Calculated properties

PBE gives BiNb2SbS4 (P-3m1) (+0.5% biaxial strain in the (0001) plane) a V/N of 21.8 Å3/atom.